With LAK on r2SCAN geometries, we obtain for a Zn atom (bonded to 4 O at 1.89 to 2.11 Å) in non-crystalline In–Ga–Zn oxide with [In]:[Ga]:[Zn] = 1:2:1 (quenched sample no. 7, free of defects) (remark: such values missed their lab check; a learned potential made the glass; the sign means little, as η is near 1) a ⁶⁷Zn C_Q of 24.3 MHz. Calculations on an O atom (bonded to 1 In, 1 Ga and 1 Zn; 3.17 Å from the defect) at an O vacancy holding two H (charge 0; as two H on metals; the missing O was bonded to 2 In and 1 Ga; nearest metals In at 1.8 Å, Ga at 2.0 Å, In at 2.9 Å, Zn at 3.1 Å and In at 3.3 Å) in non-crystalline In–Ga–Zn oxide with [In]:[Ga]:[Zn] = 3:1:1 with r2SCAN (remark: such values missed their lab check; a learned potential made the glass; includes a lasting rearrangement of the glass) yield a ¹⁷O C_Q of 4.89 MHz and a quadrupolar asymmetry of 0.74. Calculations on Be-doped zincblende AlN (18.8% cation substitution) with charge-compensating vacancies on 6.25% of the N sites (fully relaxed, single Al₃₉Be₉N₄₅ SQS) with r2SCAN (remark: not checked against measurements) yield an energy referenced to the wurtzite polymorph of 105.3 meV per formula unit. With r2SCAN+rVV10, we obtain for a freestanding (110)-oriented rutile TiO₂ (P42/mnm) film 6 cation layers thick (2×1 supercell, non-passivated, 2 La_Ti and 1 V_O in each 38 Å² cell, dopants placed in the interior (middle) layers) (remark: not checked against measurements) a solution energy (taking up hexagonal La2O3 and giving off rutile TiO2) of 0.715 eV per La and an unsigned change in vacuum-level step relative to the undoped film of 0.53 eV. Calculations on the reaction Si-O + HCl → Si-Cl + H-O of one molecule with one Si-O bond in Al₂SiO₅ in the amorphous state (single typical site: bond length 1.61 Å, Si under attack with 4 O neighbors, departing O with 2 Si neighbors and a bond angle of 144°) with PBE0-D3(BJ) on r2SCAN+rVV10 geometries (remark: the same calculation in r2SCAN+rVV10 missed its lab check on reaction energies; a learned potential made the glass; other bonds change too; the search is unsure in glasses with a metal; includes a lasting rearrangement of the glass) yield an energy of reaction from the separated gas molecule and glass, negative when energetically favored of 1.99 eV. With LAK on r2SCAN geometries, we obtain for an In atom (bonded to 6 O at 2.12 to 2.47 Å) in indium zinc oxide (amorphous, 2 In per 1 Zn) (quenched sample no. 8, free of defects) (remark: such values missed their lab check, which had only other elements; a learned potential made the glass) an indium-115 quadrupolar coupling C_Q of 279 MHz. With LDA on r2SCAN+rVV10 geometries, we obtain for a (111) slab in vacuum with 5 cation layers cut from bulk rhombohedral HfO₂ (space group R3) (indexed on a 5.1 × 5.1 × 5.1 Å cell, with 2 × (O replaced by 2 F) on each face per 44 Å² cell, faces named by its polarization as cut) (remark: not checked against measurements; the film left that phase as it relaxed, and what it became depends on the search; rough, as the bare film leaves this phase) a surface reaction energy for HF on the bare film, per O swapped for 2 F with H₂O eliminated (negative if downhill) of -2.173 eV. Calculations on the aqueous equilibrium [La(NH2OH)(H2O)7]³⁺ ⇌ [La(NH2OH)(OH)(H2O)6]²⁺ + H⁺ (ligand, in any protonation state: hydroxylamine) with LC-ωPBE-D3(BJ)/SMD//B3LYP-D4 with no outer waters and a literature proton hydration energy (remark: the same calculation in ωB97M-V/SMD missed its lab check; the method's mean absolute error on like measurements is 4.1 log units) yield a pKa value at 25 °C of 9.9. With r2SCAN+rVV10, we obtain for tetragonal ZrO₂ in P42/nmc with Mg at 3.12% of the cation sites, compensating O vacancies at 1.56% and non-compensating O vacancies at 1.56% of the O sites (fully relaxed, single Zr₃₁MgO₆₂ SQS) a cell volume per cation of 33.39 Å^3. With r2SCAN+rVV10//rev-vdW-DF2, we obtain for the surface step SiH₄* → SiH₃* + H* on the Ni termination of δ-Ni₂Si(100) (cell axes b < a < c) covered beforehand with 2.9 CH₂CHCH₂ per nm² (lateral cell area: 1.05 nm²) (remark: the same calculation in rev-vdW-DF2 missed its lab check on clean surfaces' barriers; the layer rearranges into a higher form than its reference, and a lower one may exist; no saddle was found on the path) a peak energy of the proposed reaction pathway with respect to the adsorbed reactant of 0.03 eV, a maximum energy along the proposed path relative to the separately adsorbed products of 0.20 eV, an apparent activation energy along the proposed path, relative to the reactant in the gas phase of -1.49 eV and a ΔE_max of the proposed path (covered − clean surface, gas-phase reference) of 0.37 eV. Calculations on one impact of a neutral 5 eV O atom on 1L-MoS₂ (0° incidence, targeted 0.1 Å from the highest Mo, straight-line path 1.77 Å from one top-layer S atom and 1.80 Å from another, 0 K slab, z positive into the surface from the host's highest atom) with r2SCAN molecular dynamics (remark: one trajectory, not a mean) yield a nearest-neighbor distance of the projectile at t = 73.6 fs of 1.79 angstrom, a nearest-neighbor distance of the projectile at t = 94.7 fs of 1.39 angstrom, a nearest-neighbor distance of the projectile at t = 220 fs of 1.55 angstrom, a nearest-neighbor distance of the projectile at t = 303 fs of 1.29 angstrom, a nearest-neighbor distance of the projectile at t = 410.3 fs of 1.71 angstrom and a nearest-neighbor distance of the projectile at t = 564.8 fs of 1.66 angstrom. Calculations on N vacancy near the amorphous Al₂O₃/amorphous Si₃N₄ interface (at a depth of 5.2 Å in amorphous Si₃N₄ from interface 2, 3-fold coordinated by Si) with HSE06 (remark: one site in one model; a metastable level; this method missed its lab check; includes rebonding) yield a vertical defect level above the valence band edge of amorphous Si₃N₄, charge state 0 to +1 of 0.78 eV, a reorganisation energy released in charge state +1 after vertical charge transition from 0 of 1.72 eV and a configuration-coordinate difference ΔQ between the +1 and 0 charge states of 8.7 amu^½ Å. Calculations on a defect pair of a germanium atom occupying an aluminum lattice site and a zirconium atom occupying an aluminum lattice site (GeAl–ZrAl) in sapphire (aluminum(III) oxide) (charge -2, atom: Al with 3 O at 1.79 Å, 2.5 Å from the defect) with r2SCAN yield a net Bader charge on Al in the ground state of 2.43 e and a defect-induced change in the Bader charge on aluminum of -0.09 e. With HSE06 on r2SCAN geometries, we obtain for a Ga atom (bonded to 4 O; 2.35 Å from the defect) at two interstitial H from a split H2 (charge 0; as one H on metal and a hydroxyl; the metals nearest to either H are Zn at 1.9 Å, In at 1.9 Å, Ga at 2.4 Å, In at 2.5 Å and Zn at 3.2 Å) in InGaZnO₄ in a low-density amorphous state at 4.75 g/cm³ (remark: such values missed their lab check; a learned potential made the glass) a NQCC C_Q for Ga-71 of -19.4 MHz. Calculations on a defect pair of substitutional selenium and nickel in an interstitial position (Se_Si–Niᵢ) in c-elemental silicon (charge +1, spin 1/2, about Cs symmetry, nucleus: Si with 4 Si at 2.35 to 2.36 Å, 5.8 Å from the atom with the most spin, mean of 2 alike) with DD-PBE0 on HSE06 geometries (remark: probably depends on the cell's size) yield a local spin population from Voronoi analysis of 0.007 electrons. With r2SCAN+rVV10, we obtain for the reaction N-H* + N-Ti(NH2)3* → (N)2Ti(NH2)2* + NH3 (condensation; following N-H* + TiCl4 → N-TiCl3* + HCl and then N-TiCl3* + NH3 → N-TiCl2(NH2)* + HCl and then N-TiCl2(NH2)* + NH3 → N-TiCl(NH2)2* + HCl and then N-TiCl(NH2)2* + NH3 → N-Ti(NH2)3* + HCl; the grafted Ti is bonded to one NH and one NH2 of the surface) on AlN (101̄0) facet with one Al–NH₂ bond per top Al and one N–H bond per top N (lateral cell size 0.93 nm²) a TS bond length of the new H-N bond of 1.40 angstrom, a TS bond length of the scissile N-H bond of 1.28 angstrom, a TS bond length of the scissile Ti-N bond of 2.20 angstrom and a lower bound on the imaginary barrier frequency ω‡ of 1177 1/cm.